Calculated properties

Task: estimate the GGA-PBEsol result for ordered AlP0.6As0.4 (space group I-4m2, tetragonal).
Answer: ΔHf -0.51 eV per atom